{"compound": "In2GaAlN4", "space_group": "R3m", "method": "PBE0+SOC", "calculated smallest direct gap [eV]": 2.296}
{"compound": "germanium ditelluride", "space_group": "Fdd2, orthorhombic", "system": "-3% equibiaxial strain in (001)", "method": "r²SCAN", "longest distance from Ge to its first shell of neighbours [Å]": 2.603, "strain normal to the (001) plane [%]": 3.821}
{"compound": "Au2Cu3", "space_group": "R-3m, rhombohedral", "method": "HSE06", "remark": "doubtful: it includes the strain energy of another functional's geometry", "formation energy [eV per atom]": 0.04}
{"compound": "Ti4WPd3", "space_group": "P4/mmm", "method": "PET-MAD-S 1.6 (machine-learned potential)", "shear modulus (Hill average) [GPa]": 27.84, "Young's modulus (Hill average) [GPa]": 78.72, "elastic constant C11 [GPa]": 172.0, "elastic constant C12 [GPa]": 166.5, "elastic constant C13 [GPa]": 126.1, "elastic constant C33 [GPa]": 189.1}
{"compound": "Mg3Sc4Rh", "space_group": "P4/mmm", "method": "r²SCAN", "formation energy [eV per atom]": -0.30}
{"compound": "Hf5BN4", "space_group": "I4/m, tetragonal", "system": "under an applied pressure of 6 GPa", "method": "PBEsol", "volume [Å³ per atom]": 11.6}
{"compound": "ordered Mg0.8Zn0.2Te", "space_group": "R3m, rhombohedral", "method": "r²SCAN", "volume [Å³ per atom]": 32.7}
{"compound": "ordered Mg0.5Zn0.5Hf0.5Ti0.5N2", "space_group": "P2/m, monoclinic", "method": "rSCAN", "remark": "doubtful: it includes the strain energy of another functional's geometry", "energy of mixing from Mg2HfTiN4 and Zn2HfTiN4 in the P2/m structure [meV/atom]": -10.39}
{"compound": "CsRb2InBrCl3", "space_group": "Pm, monoclinic", "method": "r²SCAN", "mean electron effective mass [electron masses]": 0.73}
{"compound": "LaYO4", "space_group": "P1, triclinic", "system": "under biaxial strain of +4.5% in the (010) plane, other dimensions fixed", "method": "PBEsol0", "calculated smallest direct gap [eV]": 5.348, "energy relative to the unstrained cell [meV/atom]": 40.42, "mean in-plane stress, positive in tension [GPa]": 9.310}
{"compound": "Sc2TiZnN", "space_group": "P4/mmm, tetragonal", "method": "LDA", "remark": "doubtful: it includes the strain energy of another functional's geometry", "formation energy [eV per atom]": -1.10}
{"compound": "In6PAs4Sb", "space_group": "Pmm2", "method": "GFN1-xTB (tight binding)", "remark": "without LO-TO splitting", "highest zone-center phonon frequency [cm⁻¹]": 329}
{"compound": "Re", "space_group": "Pm-3n", "method": "r²SCAN", "density of states within about 0.2 eV of the Fermi level [states/eV per atom]": 1.005}
{"compound": "AuIn2SnBi", "space_group": "P3m1, trigonal", "method": "HISS", "density of states within about 0.2 eV of the Fermi level [states/eV per atom]": 0.400}
{"compound": "CaAu2GaAl", "space_group": "I-4m2", "system": "on the lattice of CaZn2GaAl", "method": "PBEsol", "resistivity at 300 K [μΩ cm]": 16.2}
{"compound": "MgSn2", "space_group": "R-3m, rhombohedral", "method": "r²SCAN", "elastic Debye temperature [K]": 211.3}
{"compound": "A7 antimony", "system": "-0.5% equibiaxial strain in (11-20)", "method": "PBEsol+SOC", "energy relative to the unstrained cell [meV/atom]": 0.408, "mean in-plane stress, positive in tension [GPa]": -0.443}
{"compound": "Ti3Sn", "space_group": "Pm-3m", "system": "+1% uniaxial strain along [111]", "method": "HSEsol", "remark": "doubtful", "mean Fermi velocity [10⁵ m/s]": 2.206}
{"compound": "ordered Mg0.25Zn0.75O", "space_group": "Cmmm, orthorhombic", "system": "-3.6% strain along [100], no Poisson relaxation", "method": "PBEsol", "energy relative to the unstrained cell [meV/atom]": 13.78, "uniaxial stress, positive in tension [GPa]": -11.88}
{"compound": "Ta4CN3", "space_group": "Pmm2", "method": "r²SCAN", "resistivity at 300 K [μΩ cm]": 29.0}
{"compound": "O", "space_group": "P42/mnm", "system": "at 4.5 GPa", "method": "HISS", "calculated band gap [eV]": 4.09}
{"compound": "HfCu2", "space_group": "P6/mmm, hexagonal", "system": "under biaxial strain of +2.25% in the (0001) plane, other dimensions fixed", "method": "PBEsol", "calculated band gap [eV]": 0.00}
{"compound": "SnGeSi", "space_group": "P-3m1, trigonal", "method": "r²SCAN", "lowest optical phonon at the zone centre (negative if imaginary) [cm⁻¹]": 44.18}
{"compound": "Y2RuP", "space_group": "Amm2", "method": "PET-OMAD-S (machine-learned potential)", "shear modulus (Hill average) [GPa]": 37.79, "Young's modulus (Hill average) [GPa]": 100.1, "Poisson's ratio (Hill average)": 0.325, "longitudinal speed of sound in a polycrystal [km/s]": 4.785, "transverse speed of sound in a polycrystal [km/s]": 2.436, "elastic Debye temperature [K]": 298.4}
{"compound": "AuAsCO", "space_group": "P2_1/m, monoclinic", "method": "HSE06+D3(BJ)", "formation energy [eV per atom]": 0.08}
{"compound": "Mn3Pb", "space_group": "P6_3/mmc, hexagonal", "method": "r²SCAN", "remark": "doubtful; without LO-TO splitting", "highest zone-center phonon frequency [cm⁻¹]": 208}
{"compound": "ordered Mg0.25Cd0.75S", "space_group": "P3m1, trigonal", "system": "uniaxial [0001] strain of +3%", "method": "LDA", "energy relative to the unstrained cell [meV/atom]": 4.376, "uniaxial stress, positive in tension [GPa]": 2.139}
{"compound": "Cs2MoOF5", "space_group": "I4mm, tetragonal", "method": "optB88-vdW", "volume [Å³ per atom]": 19.9}
{"compound": "RhPdAs", "space_group": "F-43m, cubic", "method": "AM05", "formation energy [eV per atom]": -0.39}
{"compound": "Cs2KAuF6", "space_group": "Fm-3m, cubic", "method": "HSE06", "remark": "doubtful: a missing or small moment may come from starting with too little spin, or none", "calculated band gap [eV]": 0.00}
{"compound": "MoAl", "space_group": "P6_3/mmc, hexagonal", "system": "fixed TaAl cell", "method": "r²SCAN", "density of states within about 0.2 eV of the Fermi level [states/eV per atom]": 0.683, "mean Fermi velocity [10⁵ m/s]": 5.646}
{"compound": "YCo2SiSb", "space_group": "I4mm, tetragonal", "method": "HISS", "density of states within about 0.2 eV of the Fermi level [states/eV per atom]": 0.285, "spin polarisation near the Fermi level [%]": -59.98, "largest spin moment on one atom [μB]": 1.812}